Formula & Symmetry & Case & Theory & Remark & Result \\
\hline
reaction Sc(CH3NCH2)(N(CH3)2)2* → Sc(N(CH3)2)2* + CH3NCH2* on Sc/Si-terminated ScSi(010) (axes c < a < b) & - & - & RPBE//rev-vdW-DF2 & this method puts whole depositions too far uphill & reaction energy for separately adsorbed reactants and products 1.34 eV \\
monoclinic hafnia & P2$_1$/c, #14 & magnesium–sulfur defect pair (MgHf–SO), global-minimum configuration found for each charge state & DD-r2SCAN & not checked against measurements & algebraically smallest eigenvalue of P$_{ij}$, the elastic dipole tensor, in the 0 charge state (positive if the crystal expands) 1.8 eV; second-largest principal component of the elastic dipole tensor for charge state 0 (positive if the defect expands the lattice) 8.6 eV; largest principal value of the elastic dipole tensor in charge state 0 (positive for lattice expansion) 20.6 eV \\
F adsorbate on a stepped Ir(211) slab & - & F at its most stable site, 1.4 atoms/nm² & RPBE on rescaled rev-vdW-DF2 geometries & the same calculation in rev-vdW-DF2 missed its lab check on pure metals & F adsorption energy, reference gaseous HF minus one-half H$_2$, negative = exothermic -0.18 eV \\
amorphous Ga2O3 & - & O atom (neighbours Ga at 1.86 Å (which has 4 O), Ga at 1.88 Å (4 O), Ga at 1.91 Å (4 O); 3.26 Å from the defect) at an O vacancy holding one H (charge +1; as H on metal; the missing O was bonded to 3 Ga; nearest metals Ga at 1.9 Å, Ga at 2.1 Å, Ga at 2.1 Å, Ga at 3.0 Å and Ga at 3.2 Å) & r2SCAN ΔSCF & not checked against measurements; a learned potential made the glass; without the cell's charged background, about 0.2 eV higher per unit of positive charge & O 1s core-level shift (CLS) from the mean O binding energy in the pristine film 0.35 eV \\